compound; case; theory; remark; ¹¹⁵In nuclear quadrupole coupling constant (C_Q) [MHz]; η_Q
low-density a-InGaZnO4 (ρ = 5.24 g/cm³); In atom (bonded to 5 O at 2.05 to 2.18 Å), defect-free, quenched sample 7; r2SCAN; "such values missed their lab check, which had only other elements; a learned potential made the glass"; -197; 0.64